{"formula": "C2/ScSi(010) (Sc/Si-terminated, axis convention c < a < b)", "xc": "RPBE//rev-vdW-DF2", "remark": "the same calculation in rev-vdW-DF2 missed its lab check", "E_f (vs. CH4(g), H2(g)) [eV]": 3.73}
{"formula": "surface formed by adsorbing 14.2 Cl per nm² on clean NiSi(010) (Miller indices in the Pnma cell whose shortest axis is b)", "case": "reaction Cl(g) → Cl(surface), periodic surface cell, 1.13 nm² in area", "xc": "rev-vdW-DF2//r²SCAN+rVV10", "remark": "not checked against measurements; a rebuilt layer, which a real surface needn't reach; the starting surface has a lower form", "mean reaction energy between zero coverage and this coverage [eV]": -3.08}
{"formula": "H/Si(100)-(2×1) (1 ML, one H per dimer atom)", "case": "Cl atom (in Cl3Si; bonded to Si; one of 3 alike) of the adsorbed product of the step Si-H* + SiCl4 → Si-SiCl3* + HCl, 0.85 nm⁻² coverage", "xc": "r²SCAN ΔSCF on r²SCAN+rVV10 geometries", "remark": "its lab check passed, but had no case like this; the product may have lower forms", "BE(Cl 2p3/2) relative to E_vac of the surface prior to adsorption (single-line experimental calibration) [eV]": 204.49}
{"formula": "gas-phase dissociation In(MeCp)Me2 → In(MeCp)Me + CH3", "xc": "ωB97M-V//ωB97X-D3(BJ)", "remark": "not checked against measurements", "BDE at 0 K [eV]": 2.54}
{"formula": "3C-SiC", "sg": "F-43m, No. 216", "case": "Er-for-Si substitution (Er_Si)", "xc": "DFT-r2SCAN", "net atomic charge of Er from Bader analysis, defect charge state +1 [e]": 1.74, "net atomic charge of Er from Bader analysis, defect charge state 0 [e]": 1.71, "net atomic charge of Er from Bader analysis, defect charge state -1 [e]": 1.69}
{"formula": "gas-phase dissociative electron attachment e⁻ + GeH3(OSiMe3) → GeH3⁻ + OSiMe3", "xc": "r²SCAN-D4//ωB97X-D3(BJ)", "remark": "not checked against measurements", "reaction threshold energy from thermochemistry at 0 K [eV]": 2.59}
{"formula": "the gas-phase reaction Cr(C2H4)(CO)5 → Cr(CO)5 + C2H4", "xc": "r²SCAN-D4//PBE0-D3(BJ)", "remark": "this method missed its lab check", "bond dissociation enthalpy, ΔH_298 [kJ/mol]": 120.7}
{"formula": "amorphous InGaZnO4 generated with a cooling rate of 3 K/ps", "case": "O atom (neighbours In at 2.02 Å (which has 5 O), In at 2.05 Å (5 O), In at 2.17 Å (5 O); 2.24 Å from the defect) at an O vacancy (charge +2; the missing O was bonded to 3 In; nearest metals In at 2.3 Å, In at 2.6 Å, In at 2.7 Å, Ga at 2.8 Å and Ga at 3.1 Å), spectrum broadened by 1 eV, photon energies calibrated using the experimental ZnO peak", "xc": "r²SCAN with a full core hole", "remark": "not checked against measurements; a learned potential made the glass", "maximum cross-section σ_max of the 1st of 3 O K-edge absorption peaks [Mb]": 0.87, "O K-edge absorption cross section at the 2nd of 3 peaks [Mb]": 0.72, "peak absorption cross section σ_peak at the oxygen K edge (3rd peak out of 3) [Mb]": 0.72}
{"formula": "α-Al2O3", "case": "Cl-vacancy pair (Cl_O–Vac_Al), charge +1, spin 1/2, about C1 symmetry, nucleus: Al with 6 O at 1.80 to 1.98 Å, 1.92 Å from the atom with the most spin", "xc": "DFT-HSE06", "remark": "the ground state is unsure; the sign means little, as η is near 1", "²⁷Al quadrupolar coupling constant [MHz]": 5.60, "quadrupole asymmetry parameter": 0.92}
{"formula": "the aqueous cleavage of the Si-Si bond of SiH3-SiH3 (a cluster model of silicon) by NH3", "case": "3 further explicit waters, etchant at 1 mol/L, direct path with no adduct", "xc": "DLPNO-CCSD(T)/CBS//B3LYP-D4 plus ωB97M-V/SMD solvation", "remark": "this method missed its lab check; the change with temperature is unreliable", "log10 of the per-bond transition state theory rate in s⁻¹ at 80 °C in 1 M etchant": -11.6}
{"formula": "In3AlAs4", "sg": "P-43m, No. 215", "case": "Zn-for-In substitution (Zn_In), ordered alloy, under the most favorable growth conditions for the defect, Δμ_Zn = -0.2 eV and Δμ_In = -0.52 eV relative to the elemental phases", "xc": "r²SCAN+rVV10 with HSE06 band edges + a hydrogenic model with r²SCAN's band mass", "remark": "not checked against measurements", "E_f(q = 0, E_F = E_VBM) [eV]": 0.70}
{"formula": "the Σ5 (740)/(810)[001] asymmetric tilt grain boundary in fcc Rh", "xc": "DFT-r2SCAN", "remark": "not checked against measurements", "work of separation W_sep to relaxed, clean crystal surfaces [J/m²]": 3.96, "ideal work of cleavage of the bulk crystal on the GB planes [J/m²]": 5.52}